r²SCAN+U predicts that a chemically disordered alloy of ZnV$_{1.5}$Al$_{0.5}$O$_4$ (space group I4$_1$/a, No. 88) has a total spin moment per atom of 0.00 μ_B/atom and a (V − V$_{Vegard}$)/V$_{Vegard}$ of 0.1 %.